Simulation summary

Q: What does Boltzmann equation in the hybrid HSE06, with Mg's mass set to 112.4 give for Cd2MgTe3 in Cc (temperature: 300, mass of: Mg, mass: 112.4)?
A: The proportion of heat-carrying phonon scattering due to 4-phonon interactions at 300 K (Peierls-Boltzmann equation, HSE06 hybrid functional, one element assigned a different mass) is 23.0 %, the MFP above which phonons carry half of the heat at 300 K (HSE06 Boltzmann transport, mass of one element altered) is 183.2 nm, the a-axis lattice thermal conductivity at 300 K (BTE, HSE06, atomic mass of one element modified) is 5.91 W/m·K, the b-axis lattice thermal conductivity κ_lat at 300 K with mass substitution on one element (HSE06, phonon BTE) is 5.69 W/m·K and the lattice thermal conductivity along the c axis at 300 K (BTE, HSE06) with the atomic mass of one element altered is 6.07 W/m·K.